monoclinic Ge₃S₄Se₂ (C2/m) by r2SCAN+D3(BJ) => enthalpy of formation -0.29 eV atom⁻¹
tetragonal SrIrAl₄Si₂ (P4/mmm) by PET-OMAD-S (machine-learned potential) => enthalpy of formation -0.56 eV atom⁻¹
tetragonal Sr₃AlO₄F (I4/mcm) by DFT-PBEsol => enthalpy of formation -3.13 eV atom⁻¹
orthorhombic Sr₂AgSi (Amm2) by DFT-HSE06 (remark: doubtful: it includes the strain energy of another functional's geometry) => enthalpy of formation -0.28 eV atom⁻¹
monoclinic K₂LiF₃ (C2/c) by PBEsol+D3(BJ) => enthalpy of formation -2.93 eV atom⁻¹
rhombohedral ordered Mg₀.₄Cd₀.₆S₀.₈Te₀.₂ (R3m) by DFT-PBEsol => enthalpy of formation -0.81 eV atom⁻¹
Ba2ZnO3 (Pnma) by MACE-MPA-0+D3(BJ) (machine-learned potential) => enthalpy of formation -2.37 eV atom⁻¹
monoclinic Ge₂SnTe₂S₂ (Cm) by PET-OMAD-S (machine-learned potential) => enthalpy of formation -0.18 eV atom⁻¹
rhombohedral AgNaSn₂Cl₆ (R3) by DFT-HSE06 => enthalpy of formation -1.14 eV atom⁻¹
rhombohedral YTeF (R3̄m) by AM05 (remark: doubtful: it includes the strain energy of another functional's geometry) => enthalpy of formation -2.50 eV atom⁻¹
tetragonal LaRhBN (P4/nmm) by DFT (LDA) => enthalpy of formation -1.30 eV atom⁻¹
CoIrSi4 (R-3m) by MS0 => enthalpy of formation -0.28 eV atom⁻¹
Zr2MoPt (Fm-3m) by DFT (LDA) => enthalpy of formation -0.59 eV atom⁻¹
trigonal Ga₃SbTe₂ (P3̄m1) by DFT-PBEsol => enthalpy of formation -0.14 eV atom⁻¹
trigonal Y₂Zn₆Mg (P3̄m1) by DFT-PBEsol => enthalpy of formation -0.27 eV atom⁻¹
Ti6TaMoGe4 (C2/m) by PET-OMat-S (machine-learned potential) => enthalpy of formation -0.48 eV atom⁻¹